Calculated properties

CoCu$_3$Al$_2$ (11$\bar{2}$0) surface (R$\bar{3}$m), thickness t = 5.8 Å by PBEsol → ⟨d$_{NN}$⟩ 2.327 Å, z$_{max}$ − z$_{min}$ of the slab's atomic positions 4.074 Å, minimum interatomic distance 2.300 Å
BiSbScFeO$_6$ (R3) by PBEsol → ρ$_{calc}$ 6.711 g cm⁻³, ⟨d$_{NN}$⟩ 2.026 Å, lattice parameter a 5.658 Å, c-axis length 14.12 Å, Bi–neighbour distance averaged over the 6 closest atoms 2.395 Å, Sb–neighbour distance averaged over the 6 closest atoms 2.345 Å
BAs (boron monoarsenide) (P6$_3$/mmc), sheet, 1L nanosheet by rev-vdW-DF2 → ⟨d$_{NN}$⟩ 1.956 Å, thickness t measured between outermost atomic centres 0.000 Å, lattice parameter a 3.388 Å
PtBi2 (P31m), (10-10) surface, 5.8 Å film by PBE → ⟨d$_{NN}$⟩ 2.721 Å, z$_{max}$ − z$_{min}$ of the slab's atomic positions 4.553 Å, minimum interatomic distance 2.691 Å
In$_2$Ga$_4$P$_3$As$_3$ (P1) by PBEsol → bulk modulus B$_0$ 71 GPa
GeCSi$_6$ (R3) by PBE → ρ$_{calc}$ 3.198 g cm⁻³, ⟨d$_{NN}$⟩ 2.135 Å, Ge–neighbour distance averaged over the 4 closest atoms 2.281 Å, C–neighbour distance averaged over the 4 closest atoms 2.015 Å
spinel CdRh$_2$O$_4$ by PBEsol → max. Γ phonon freq. (computed cell) 608.0 cm^-1
NiAs-type platinum monobismuthide (10$\bar{1}$0) surface, thickness t = 11.3 Å by PBEsol → ⟨d$_{NN}$⟩ 2.779 Å, z$_{max}$ − z$_{min}$ of the slab's atomic positions 9.732 Å, minimum interatomic distance 2.732 Å
Zr$_2$O$_2$TeS (P2$_1$) by r2SCAN → formation energy per atom -2.5 eV atom⁻¹
ordered Sn$_{0.25}$Ge$_{0.75}$Te (Cm), neutral tellurium-site vacancy (VTe) (site 3 of 4), 32-atom supercell, elemental reference states by PET-OMAD-S (machine-learned potential) → formation energy 1.6 eV
Mg2GeSiN4 (Pc) by PBE → lattice parameter a 5.137 Å, lattice constant b 5.440 Å, c-axis length 8.342 Å
ordered Sn$_{0.25}$Ge$_{0.375}$Si$_{0.375}$ (R3m), gallium-on-germanium substitution (GaGe) (next to 1 Si and 3 Sn), x_Ga = 8.33% by PBEsol → DOS within ~0.4 eV of E$_F$ 0.110 states/eV per atom